Calculated properties

| Crystal | Case | Method | Remark | Acid ionization constant (pK_a) at 25 °C |
|---|---|---|---|---|
| dissociation of [Fe(C6H6O7)(H2O)4]⁺ into [Fe(C6H5O7)(H2O)3], H2O and H⁺ in water | ligand, in any protonation state: citrate | r2SCAN-D4/SMD//B3LYP-D4 with 12 explicit outer waters | the same calculation in ωB97M-V/SMD missed its lab check; the method's mean absolute error on like measurements is 2.6 log units | 1.2 |
| dissociation of C2H5NO2 into H⁺ and C2H4NO2⁻ in aqueous solution | ligand, in any protonation state: acetohydroxamate | PBE0-D3(BJ)/SMD//B3LYP-D4 with 12 explicit outer waters | the method's mean absolute error on like measurements is 1.6 log units | 6.0 |